Computed values

[HSE06 on r²SCAN+rVV10 geometries] free-standing ZrO2 slab (parent phase: tetragonal P42/nmc, orientation: (110), cation layers: 6), indexed with a = 3.6 Å, b = 3.6 Å, c = 5.2 Å, 2 × (O → NH) per 26 Å² on each surface (remark: not checked against measurements; it may have no barrier to the lower form; sensitive to the arrangement of H; only metastable; the k-mesh can miss a band edge): electron affinity from the bulk CBM, averaged over both surfaces = 1.13 eV
[HSE06 on r²SCAN+rVV10 geometries] unsupported 6-cation-layer (010) slab cleaved from ferroelectric o-HfO2 (Pca21), P ∥ c, 4 H2O(ads) per face, 26 Å² cell (remark: not checked against measurements; some molecules are loosely bound and turn easily; sensitive to the arrangement of H; the k-mesh can miss a band edge): electron affinity from the bulk CBM, averaged over both surfaces = 2.50 eV
[HSE06 on r²SCAN+rVV10 geometries] unsupported 2-cation-layer (111) slab cleaved from ferroelectric o-Hf0.5Zr0.5O2 (Pca21), polar axis: c, ordering: alternate Hf and Zr planes, cell area: 45 Å², adsorbed per face: 4 H2O/cell, positive-to-negative face transfer: 1 H⁺/cell (remark: not checked against measurements; the lowest empty level may be a vacuum state; some molecules are loosely bound and turn easily; sensitive to the arrangement of H; the k-mesh can miss a band edge): electron affinity (positive polarization face) = 1.64 eV, electron affinity of the negative polar surface = 0.57 eV, calculated energy band gap (counting any surface states) = 5.35 eV
[r²SCAN+rVV10] free-standing α-PbO2-type (Pbcn) SnO2(100) slab with 8 cation layers, bare slab, Miller indices for a 4.7 × 5.7 × 5.2 Å cell (remark: not checked against measurements; the k-mesh can miss a band edge): electron affinity from the bulk CBM, averaged over both surfaces = 6.80 eV